With r²SCAN+U, we obtain for Ca2Ni2O5 in Pbam a μ$_{0M}$ of 0.23 T and a spin polarization at the Fermi level of 96 %.
Calculations on NbV2Se6 in C2/m with r²SCAN+rVV10 yield a μ$_{0M}$ of 0.17 T and a spin polarization at the Fermi level of 76 %.
With DFT (r2SCAN), we obtain for Ag1 Fe2 Pd6 in C2/m a μ$_{0M}$ of 0.72 T and a spin polarization at the Fermi level of -51 %.
With DFT (r2SCAN), we obtain for Cr3 Sn2 V3 in R32 a μ$_{0M}$ of 0.040 T and a spin polarization at the Fermi level of -23 %.
Calculations on Cl8 Pu1 Sr2 in C2/m with r²SCAN+U yield a μ$_{0M}$ of 0.14 T.
Calculations on Am2 O7 Ru2 in Fd$\bar{3}$m with DFT (r2SCAN) yield a μ$_{0M}$ of 0.85 T and a spin polarization at the Fermi level of 100 %.
With DFT (r2SCAN), we obtain for In1 O12 Ru2 Sr6 in C2/m a μ$_{0M}$ of 0.19 T and a spin polarization at the Fermi level of -100 %.
Calculations on CuMg30MnO32 in P4/mmm with r²SCAN+U yield a μ$_{0M}$ of 0.078 T.